tetragonal AgCuAl2Te4 (I-4), T/K = 600 | r2SCAN+rVV10 | intragrain lattice thermal conductivity along a for a grain size of 100 nm: 1.1 W/m·K | phonon thermal conductivity in the b direction inside one 100 nm grain: 1.1 W/m·K | intragrain lattice thermal conductivity along c for a grain size of 100 nm: 0.92 W/m·K
cubic Cd4Be3Si3O12S (P-43n), T/K = 300 | r²SCAN | heat-carrier mean free path (median): 160 nm | median group velocity vg of the heat carriers: 2.6 km/s | median relaxation time of heat-carrying phonons: 37 ps
trigonal Ca3Cu2Zn2As4 (P-3m1), T/K = 300 | r²SCAN | lattice component of thermal conductivity (κl): 4.0 W/m·K | lattice thermal conductivity κ_pure of isotopically pure material: 4.0 W/m·K | lattice thermal conductivity at a grain size of 100 nm: 2.8 W/m·K | lattice thermal diffusivity (D_lat): 2.0 mm²/s | constant-volume heat capacity: 1.94 MJ/(m³ K) | heat-capacity-weighted anharmonic phonon linewidth as a percentage of frequency: 1.6
triclinic GeSbF5 (P1) | r2SCAN+rVV10 | lattice vibrational free energy at 50 K: 42 meV atom⁻¹ | lattice vibrational free energy at 100 K: 37 meV atom⁻¹ | lattice vibrational free energy at 200 K: 19 meV atom⁻¹ | lattice vibrational free energy at 298 K: -9 meV atom⁻¹ | lattice vibrational free energy at 600 K: -135 meV atom⁻¹ | lattice vibrational free energy at 1000 K: -360 meV atom⁻¹